Fe₃Pd₄ (R3) | HSE | magnetic moment 1.58 μB/atom
GdAgS2 (R-3m) | HSE | magnetic moment 1.75 μB/atom
CrHfCN (Imma) | r2SCAN+rVV10 | magnetic moment 0.68 μB/atom
VPt₂Se₅Te (P3m1) | rVV10 | magnetic moment 0.15 μB/atom
NiGaSi₂O₆ (R3), R3-type order, 100% pairs of dissimilar atoms | r²SCAN | magnetic moment 0.11 μB/atom
V₅MnFe₄ (P4/mmm), (001) biaxial strain, ε = -1.5% | MGGAC (remark: doubtful) | magnetic moment 0.34 μB/atom
MnRh (Pm3̄m), magnetic configuration: parallel | EV93 | magnetic moment 2.05 μB/atom
V₄FeZn (P4/mmm) | r2SCAN-L | magnetic moment 0.01 μB/atom
CoCu (P3̄m1), at a pressure of 15 GPa | LDA+SOC | magnetic moment 0.71 μB/atom
Ru3NiCo3 (R3m) | GGA-PBEsol | magnetic moment 0.54 μB/atom
Hf₃RhMn₂Al₃ (P6̄2m) | r²SCAN | magnetic moment 0.53 μB/atom
Gd₂MoO₂ (I4/mmm), +1% axial strain in the [001] direction | HSE | magnetic moment 3.61 μB/atom
V₂Fe₃Al (P4/mmm) | r²SCAN (remark: doubtful) | magnetic moment 0.14 μB/atom
AmCl₃ (P6₃/m) | MS0 | magnetic moment 1.50 μB/atom
DyPo (R-3m) | GGA-PBEsol | magnetic moment 0.00 μB/atom
Co₅Ni (Cmmm), +1.6% [100] uniaxial strain, lateral dimensions fixed | r2SCAN+rVV10 | magnetic moment 1.67 μB/atom